Simulation summary

rhombohedral Cd2HfSnO6 [R3, rhombohedral] | DFT-PBEsol | average volume per atom: 13 Å^3/atom
tetragonal Al5P3Sb2 [I-4m2, tetragonal] | DFT-PBEsol (remark: without LO-TO splitting) | top zone-centre optical mode: 419 cm-1
cubic Co6SiGe [Fm-3m, cubic] | DFT-PBEsol | mixing energy relative to Co3Ge and Co3Si in the Pm-3m structure: 5.514 meV atom⁻¹ | isotropic Poisson ratio (VRH): 0.289 | longitudinal sound velocity v_l (polycrystalline): 6.759 km/s | S-wave velocity of the polycrystalline material: 3.683 km/s | Debye temperature from elastic wave velocities: 559.6 K
trigonal TiZrSSe3 [P3m1, trigonal] | rVV10 | min. optical phonon freq. at Γ (imag. as negative): 27.64 cm-1
Ga2AlN2Sb [P3m1] | revTPSS | near-Fermi-level density of states (DOS, window half-width ≈ 0.4 eV): 0.185 states/eV per atom
trigonal Ba2SrZrAl2O9 [P-3m1, trigonal] | DFT-PBEsol | S-wave velocity of the polycrystalline material: 3.723 km/s | Debye temperature from elastic wave velocities: 533.2 K
orthorhombic HfMoGe2 [Imm2, orthorhombic] | PBEsol+DMFT | largest paramagnetic-state d-shell local moment at long times: 0.248 Bohr magnetons | largest instantaneous d-shell magnetic moment: 1.781 Bohr magnetons | mass enhancement m*/m: 1.127
monoclinic CsRbK2Cd4As4 [C2/m, monoclinic] | DFT-PBEsol | S-wave velocity of the polycrystalline material: 1.922 km/s | Debye temperature from elastic wave velocities: 201.9 K